Task: estimate the HSE06 result for the (011) CuPO₃F surface (P1̄, no. 2) (F termination above O, from the bulk band edges).
Answer: valence band maximum below the vacuum level 8.78 eV